crystal & symmetry & system & theory & remark & result \\
\hline
OH-terminated α-cristobalite SiO$_{2}$(101) bearing 4.9 single Si–OH groups per square nanometer & - & O atom (in C4H11HfO3; bonded to H and Hf; accepting an H bond from O) of the adsorbed product of the step O-Hf(OEt)3* + H2O → O-Hf(OH)(OEt)2* + EtOH (earlier: Hf(OEt)4 monomer binds at O-H and loses OEt as EtOH), coverage 0.61 per nm² & PBEsol ΔSCF on r2SCAN+rVV10 geometries & not checked against measurements; the product may have lower forms & XPS chemical shift of O 1s vs. O bonded to 2 H in H$_{2}$O(g) -2.25 eV \\
indium gallium oxide (amorphous, 1 In per 1 Ga) & - & O atom (neighbours In at 2.08 Å (which has 5 O), In at 2.14 Å (6 O), In at 2.18 Å (6 O)), defect-free, quenched sample 1 & HSE06 ΔSCF on r2SCAN geometries & not checked against measurements; a learned potential made the glass & O 1s core-level binding energy shift relative to the O average in the defect-free film -0.89 eV \\
low-density non-crystalline InGaZnO$_{4}$ (mass density 5.53 g/cm³) & - & O atom (neighbours Ga at 1.82 Å (which has 4 O), Ga at 1.89 Å (4 O), In at 2.18 Å (6 O); 2.99 Å from the defect) at an O vacancy holding one H (charge +1; as H on metal; the missing O was bonded to 1 Ga and 2 Zn; nearest metals Ga at 1.7 Å, Zn at 2.0 Å, Ga at 3.0 Å, Zn at 3.1 Å and Ga at 3.7 Å) & r2SCAN ΔSCF & not checked against measurements; a learned potential made the glass; without the cell's charged background, about 0.2 eV higher per unit of positive charge & O 1s core-level binding energy shift relative to the O average in the defect-free film 0.39 eV \\
Ru(0001)/amorphous Al$_{2}$O$_{3}$/Ru(0001) stack & - & O atom (bonded to 3 Al at 1.76 to 1.89 Å; 3.7 Å into the amorphous Al2O3 from the electrode's outer plane) in a stack & LAK ΔSCF on r2SCAN geometries & atoms' shifts narrowly missed their lab check; one small model of the interface; the stack has a lower, rebuilt form; the shift's zero is unsure by a few tenths of an eV & O 1s core-level shift with respect to the mean binding energy in a-Al$_{2}$O$_{3}$ 3–5.5 Å from the metal 0.39 eV \\
amorphous multicomponent oxide with In, Ga and Zn cations in a mole ratio of 1:2:1 & - & O atom (neighbours Ga at 1.83 Å (which has 4 O), Zn at 1.89 Å (4 O), In at 2.05 Å (5 O)), defect-free, quenched sample 2 & r2SCAN ΔSCF & not checked against measurements; a learned potential made the glass & O 1s core-level binding energy shift relative to the O average in the defect-free film 0.04 eV \\
amorphous multicomponent oxide with In, Ga and Zn cations in a mole ratio of 2:1:1 & - & O atom (neighbours In at 2.02 Å (which has 5 O), In at 2.14 Å (6 O), In at 2.14 Å (6 O)), defect-free, quenched sample 2 & r2SCAN ΔSCF & not checked against measurements; a learned potential made the glass & O 1s core-level binding energy shift relative to the O average in the defect-free film -0.52 eV \\
clean (111) surface of iridium & - & O atom (bonded to H and C, and to Ir of the surface) of intact adsorbed EtOH, coverage 0.98 per nm² & PBEsol ΔSCF on r2SCAN+rVV10 geometries & not checked against measurements & core-level O 1s binding-energy shift (relative to O bonded to H and C in gaseous EtOH, after adding the adsorbate-free surface's work function) -0.53 eV \\
monoclinic hafnium(IV) oxide & P2$_{1}$/c, monoclinic & Cu-on-Hf substitution (CuHf), charge -3, atom: O with 2 Hf at 1.95 to 2.02 Å and 1 Cu at 1.97 Å, 2.0 Å from the defect & PBEsol ΔSCF on r2SCAN geometries & such values missed their lab check & O 1s core-level shift relative to the same site in the perfect crystal -0.93 eV; O 1s binding energy minus its site-averaged value in the defect-free lattice -1.17 eV \\
ZnO (zinc monoxide) & - & N-Zn pair ($\mathrm{N_{O}}$–$\mathrm{Zn_{i}}$), charge +1, atom: O with 5 Zn at 2.01 to 2.32 Å, 2.3 Å from the defect & HSE06 ΔSCF on r2SCAN geometries & such values missed their lab check & O 1s core-level shift relative to the perfect crystal 0.63 eV \\
bare (110) face of RuAl & - & O atom (bonded to Al and 2 Ru of the surface) of reacted N2O (split into N2 (on Ru) and O (on Al and Ru)), coverage 1.00 per nm² & RPBE ΔSCF on r2SCAN+rVV10 geometries & not checked against measurements; other products may be lower & O 1s BE shift (after adding the work function of the surface without adsorbates, reference: O attached to N in N$_{2}$O vapor) -7.14 eV \\
La$_{2}$O$_{3}$(0001) (hexagonal phase, clean surface) & - & surface O atom (bonded to 3 La, and to Si of the adsorbate; 0.5 Å above the adsorbate-free surface's top heavy atom) beside the adsorbed product of the step SiMe3(NMe2) → SiMe3* + NMe2*, coverage 0.83 per nm² & HSE06 ΔSCF on r2SCAN+rVV10 geometries & its lab check passed, but had no case like this; the substrate's O line converged slowly; the product may have lower forms; a little less sure, as it converged slowly & ΔE$_{B}$(O 1s) relative to the substrate line 2.09 eV \\
HfO$_{2}$/N-incorporated SiO$_{2}$ on (001) silicon & - & O atom (bonded to 2 Si at 1.66 to 1.87 Å with an angle of 118°; 2.8 Å from the defect's centre; 1.3 Å into the amorphous SiO2 from the Si/SiO2 interface at the channel's upper face) at a Si dangling bond (backed by three Si) (charge -1; 0.5 Å into the Si from the Si/SiO2 interface at the channel's upper face) in a stack & r2SCAN ΔSCF on HSE06 geometries & atoms' shifts narrowly missed their lab check; one small model of the interface & XPS binding-energy shift of O 1s from the same atom's defect-free value -1.86 eV \\
orthorhombic Hf$_{0.5}$Zr$_{0.5}$O$_{2}$ capacitor with W(001) electrodes and 6.0 excess oxygen atoms per nm² & - & O atom (bonded to 1 W at 1.85 Å and 1 Hf at 1.95 Å with an angle of 127°; 2.7 Å from the defect's centre; 1.5 Å into the orthorhombic Hf0.5Zr0.5O2 from the electrode's outer plane that the polarization points away from) at F on O's site (1.9 Å into the orthorhombic Hf0.5Zr0.5O2 from the electrode's outer plane that the polarization points away from) in a stack & PBEsol ΔSCF on r2SCAN geometries & atoms' shifts narrowly missed their lab check; one small model of the interface; the stack has a lower, rebuilt form; the shift's zero is unsure by a few tenths of an eV & core-level O 1s binding-energy shift (relative to the mean line 3 to 5.5 Å from the metal in the orthorhombic Hf0.5Zr0.5O2 without the defect) -0.37 eV; initial-state part of the O 1s shift (relative to the mean line 3 to 5.5 Å from the metal in the orthorhombic Hf0.5Zr0.5O2 without the defect) 0.20 eV; final-state (screening) part of the O 1s shift (relative to the mean line 3 to 5.5 Å from the metal in the orthorhombic Hf0.5Zr0.5O2 without the defect) -0.57 eV \\
amorphous Ga$_{2}$O$_{3}$ (a-Ga$_{2}$O$_{3}$) & - & O atom (neighbours Ga at 1.85 Å (which has 4 O), Ga at 1.88 Å (4 O), Ga at 1.92 Å (4 O); 2.38 Å from the defect) at an O vacancy (charge +2; the missing O was bonded to 3 Ga; nearest metals Ga at 2.4 Å, Ga at 2.4 Å, Ga at 3.0 Å, Ga at 3.2 Å and Ga at 3.5 Å) & r2SCAN ΔSCF & not checked against measurements; a learned potential made the glass; includes a lasting rearrangement of the glass; without the cell's charged background, about 0.2 eV higher per unit of positive charge & O 1s core-level binding energy shift relative to the O average in the defect-free film 0.72 eV \\
Si(001) with an overlayer of SiO$_{2}$ (model 3) & - & O atom (bonded to 1 H at 1.05 Å and 2 Si at 1.72 Å; bonded to the added H; 4.2 Å into the amorphous SiO2 from the interface) at interstitial H (charge +1; 4.8 Å into the amorphous SiO2 from the interface) in a stack & HSE06 ΔSCF & atoms' shifts narrowly missed their lab check; one small model of the interface & O 1s core-electron binding energy shift (ΔCEBE), zeroed at the interior average of the amorphous SiO$_{2}$ film without the defect 2.92 eV \\
hydroxylated monoclinic ZrO$_{2}$($\bar{1}$11) surface (4.5 bridging OH/nm²) & - & O atom (in C6H18N3O3Zr; bonded to 2 O) of the adsorbed product of the step O-Zr(NMe2)3* + O3 → O-Zr(NMe2)2(NMeCH2-OOOH)* (earlier: Zr(NMe2)4 binds at O-H and loses NMe2 as HNMe2), coverage 0.75 per nm² & PBEsol ΔSCF on r2SCAN+rVV10 geometries & not checked against measurements; the product may have lower forms; less sure, as electrons probably drifted into a level that the hole pulls down & core-level O 1s binding-energy shift (relative to O bonded to 2 O in gaseous O3) -7.72 eV \\